First-principles data

When the reaction Si-O + HF → Si-F + H-O of one molecule with one Si-O bond in glassy Al2SiO5 (at one 1.57 Å bond picked for a low transition state, with the attacked Si bonded to 4 O, and the leaving O to 1 Si and 1 Al at an angle of 121° to the bond) is calculated with r²SCAN+rVV10 (remark: a learned potential made the glass; other bonds change too; rough, as the saddle's unstable mode wasn't resolved; the attacked bond doesn't fully break), the zero-point correction to the transition-state energy (relative to the free gas and the empty glass) is 0.04 eV. When the gas-phase dissociation Nb(vinyl)Cl4⁺ (rearranged) → Nb(vinyl)Cl3 + Cl⁺ is calculated with ωB97M-V//ωB97X-D3(BJ) (remark: not checked against measurements), the dissociation energy at 0 K is 7.61 eV. When MeCHO adsorbed on amorphous Si2N2O with 1.7 NH2, 3.4 OH and 3.4 NH per nm² (coverage 0.85 per nm², reacted: C2H6NO (with NH2 from the surface, on Si)) is calculated with HSE06-D3//r²SCAN+rVV10 (remark: not checked against measurements; one small patch, and a learned potential made the glass; the surface is metastable, as it has a lower form; other products may be lower), the reactive adsorption energy from the gas (negative if exothermic) is -1.36 eV. We ran PBEsol on r²SCAN geometries on Cu diffusion by exchange with a vacancy in Ru-Ti compound RuTi [Pm-3m] (on Ru's site, paired with a vacancy of Ru) (remark: the same calculation in r2SCAN missed its lab check; an upper bound) and found that its activation energy of diffusion at a fixed vacancy concentration is 3.92 eV. We ran HSE06 on a regular As-As bond with added 2 H near the interface of Al2O3 on As-terminated In0.5Ga0.5As(001) (1.2 Å into the In0.5Ga0.5As from interface 1, the upper As-terminated (001) face of In0.5Ga0.5As against Al2O3) (remark: one site in one model; not checked against measurements) and found that its binding energy (positive if bound) relative to 2 free H atoms (charge +1 before and after) is 4.37 eV, its binding energy (positive if bound) relative to 2 free H atoms (charge 0 before and after) is 4.26 eV and its binding energy (positive if bound) relative to 2 free H atoms (Fermi level at the CBM of In0.5Ga0.5As) is 4.26 eV. When a complex of chlorine with a Ge dangling bond (back-bonded to 2 Ge + 1 O) in the near-interface region of SiO2 on Ge(001) (0.6 Å into the Ge from interface 1) is calculated with HSE06 (remark: one site in one model), the net spin moment (charge state 0) is 0.00 μB, the length of the Cl atom's shortest bond, to Ge (charge state 0) is 2.166 Å and the intrinsic atomic orbital (IAO) charge of the Cl atom (charge state 0) is -0.25 e. When a Ni antisite on the Al site (Ni_Al) in Al-Ni compound Al3Ni [Pnma] (the 8d Al site) is calculated with PBEsol + dilute-defect thermodynamics (remark: not checked against measurements), the effective formation energy at low temperature (stoichiometric crystal) is 1.05 eV. When CH3O/CoAl(110), Al/Co-terminated surface (0.91 nm² cell) is calculated with RPBE//rev-vdW-DF2 (remark: not checked against measurements), the mean formation energy per adsorbate (1.1 per nm², against CH4(g), H2O(g) and H2(g)) is 0.90 eV, the mean formation energy per adsorbate (2.2 per nm², against CH4(g), H2O(g) and H2(g)) is 0.87 eV, the mean formation energy per adsorbate (4.4 per nm², against CH4(g), H2O(g) and H2(g)) is 0.91 eV, the mean formation energy per adsorbate (6.6 per nm², against CH4(g), H2O(g) and H2(g)) is 1.04 eV, the mean formation energy per adsorbate (7.7 per nm², against CH4(g), H2O(g) and H2(g)) is 1.13 eV and the mean formation energy per adsorbate (8.8 per nm², against CH4(g), H2O(g) and H2(g)) is 1.23 eV.